Computed values

Within r2SCAN+rVV10, a Pca2_1 ZrO2 (001) slab in vacuum (6 cation layers) ([001] polar axis, two-sided H2O adsorption, 2 per side per 27 Å² cell, sides defined by the as-cut polarization) (remark: not checked against measurements; the film left that phase as it relaxed, and what it became depends on the search) is found to have a percent change in the distance between cation planes 1 and 2 with respect to the bulk (counting from the positively polarized surface) of 8.8 %, a percent change in the distance between cation planes 2 and 3 with respect to the bulk (counting from the positively polarized surface) of -7.0 %, a percent change in the distance between cation planes 3 and 4 with respect to the bulk (counting from the positively polarized surface) of 10.5 %, a percent change in the distance between cation planes 4 and 5 with respect to the bulk (counting from the positively polarized surface) of -7.2 % and a percent change in the distance between cation planes 5 and 6 with respect to the bulk (counting from the positively polarized surface) of 9.3 %.